[hybrid DFT (HSE06)] cubic CaLaPdAu intermetallic (F-43m, #216): density of states within about 0.2 eV of the Fermi energy = 0.507 states/eV per atom, average electron speed at the Fermi level = 6.704 10⁵ m/s
[hybrid DFT (HSE06)] CoNi3Cu2 intermetallic, film, in (0001) orientation,, thickness ≈ 12 Å, Ru substituted for the outermost Ni (remark: doubtful: the run may have ended in a false, metastable or unconverged electronic or spin state): density of states within about 0.2 eV of the Fermi energy = 0.348 states/eV per atom, spin polarization near the Fermi level = -35.55 %, largest local spin magnetic moment μ_spin = 2.234 μB
[optPBE-vdW] TiCoNi2Al2 (Cmmm), (010) surface, 6.2 Å film: density of states within about 0.2 eV of the Fermi energy = 0.638 states/eV per atom
[WC] tetragonal Ta4PtNi intermetallic (P4/mcc, #124), (101) face, 5.9 Å slab: density of states within about 0.2 eV of the Fermi energy = 1.096 states/eV per atom
[DFT (PBEsol)] hexagonal HfCuZn intermetallic (P-6m2, #187), (11-20) face, 6.4 Å slab: density of states within about 0.2 eV of the Fermi energy = 0.876 states/eV per atom
[DFT-LDA] cubic TiVRhGa intermetallic (F-43m, #216), (110) face, 10.8 Å slab: density of states within about 0.2 eV of the Fermi energy = 0.795 states/eV per atom, spin polarization near the Fermi level = 17.91 %, largest local spin magnetic moment μ_spin = 1.906 μB
[DFT (PBEsol)] Fe2Zr3Si4 (iron zirconium silicide), film, in (010) orientation,, ≈8-Å-thick layer with the outermost Fe substituted by Cu, indices in the ordered crystal's lattice basis: density of states within about 0.2 eV of the Fermi energy = 0.542 states/eV per atom
[DFT (r2SCAN)] Sc2Ge (P4/nmm): density of states within about 0.2 eV of the Fermi energy = 0.609 states/eV per atom
[DFT (PBEsol)] tetragonal MoCo3Al2 intermetallic (P4/mmm, #123), (110) face, 5.8 Å slab: density of states within about 0.2 eV of the Fermi energy = 1.014 states/eV per atom
[mBEEF] tetragonal AgAl3 intermetallic (P4/nmm, #129), (110) face, 8.1 Å slab: density of states within about 0.2 eV of the Fermi energy = 0.424 states/eV per atom
[DFT (r2SCAN)] tetragonal TiGaAl intermetallic (I4_1/amd, #141), (001) face, 18.0 Å slab: density of states within about 0.2 eV of the Fermi energy = 0.420 states/eV per atom
[rev-vdW-DF2] hexagonal ZrOsAs (zirconium osmium arsenide) (P-62m, #189), (10-10) face, 17.0 Å slab: density of states within about 0.2 eV of the Fermi energy = 0.537 states/eV per atom